Computed values

VNb2CN2 in P-3m1 was studied in SevenNet-0 (machine-learned potential), where its G_Hill equals 76.21 GPa, its Young's modulus E in the Hill approximation equals 210.8 GPa, its C11 equals 413.9 GPa, its C12 equals 245.7 GPa, its C13 equals 257.8 GPa and its C33 equals 359.7 GPa.
Within LDA, selenium (Se) in P3121 is found to have a G_Hill of 28.16 GPa, a Young's modulus E in the Hill approximation of 70.12 GPa, a C11 of 65.48 GPa, a C12 of 18.33 GPa, a C13 of 41.77 GPa and a C33 of 113.4 GPa. Measurements on it find a shear modulus of 6.6 GPa (trigonal gray, polycrystal), a Young's modulus of 23.4 GPa (hexagonal, isotropic average from single-crystal elastic constants, ultrasonics), a C11 of 18.7 GPa (hexagonal, single crystal, 300 K), a C12 of 7.3 GPa (trigonal, single crystal, 298 K), a C13 of 25.2 GPa (trigonal, single crystal, 298 K) and a C33 of 76.1 GPa (trigonal, single crystal, 298 K).
Within PET-OMat-S (machine-learned potential), CaB2CrO6 in R-3 is found to have a G_Hill of 51.08 GPa, a Young's modulus E in the Hill approximation of 133.3 GPa, a C11 of 249.5 GPa, a C12 of 93.82 GPa, a C13 of 67.81 GPa and a C33 of 130.3 GPa.
Within PET-OMat-S (machine-learned potential), ZrWTe8 in P422 is found to have a G_Hill of 16.75 GPa, a Young's modulus E in the Hill approximation of 41.03 GPa, a C11 of 60.38 GPa, a C12 of 13.15 GPa, a C13 of 3.47 GPa and a C33 of 62.69 GPa.